* LuV(BO3)2 (R-3), double counting: following, kelvin: 600: r²SCAN+DMFT at 600 K relative DMFT spectral weight of the magnetic ions at the poorer gap edge (taken as 0 for no gap or a gap set by a wide band) 89 %
* MoO(SO4) (P4/n), double counting: following, kelvin: 600: r²SCAN+DMFT at 600 K relative DMFT spectral weight of the magnetic ions at the poorer gap edge (taken as 0 for no gap or a gap set by a wide band) 33 %
* Mg3VO4 (Cmmm), double counting: following, kelvin: 600: r²SCAN+DMFT at 600 K relative DMFT spectral weight of the magnetic ions at the poorer gap edge (taken as 0 for no gap or a gap set by a wide band) 89 %
* SrTcO3 (Pm-3m), double counting: following, kelvin: 600: r²SCAN+DMFT at 600 K with no U on the anions relative DMFT spectral weight of the magnetic ions at the poorer gap edge (taken as 0 for no gap or a gap set by a wide band) 0.00 %
* MgRuB4 (Pbam), double counting: fixed, kelvin: 600: r²SCAN+DMFT at 600 K with a fixed double counting relative DMFT spectral weight of the magnetic ions at the poorer gap edge (taken as 0 for no gap or a gap set by a wide band) 0.00 %
* CaV2O4 (P2_1), double counting: following, kelvin: 600: PBEsol+DMFT at 600 K relative DMFT spectral weight of the magnetic ions at the poorer gap edge (taken as 0 for no gap or a gap set by a wide band) 0.00 %
* Mg3NiO4 (Pm-3m), double counting: following, kelvin: 600: r²SCAN+DMFT at 600 K relative DMFT spectral weight of the magnetic ions at the poorer gap edge (taken as 0 for no gap or a gap set by a wide band) 47 %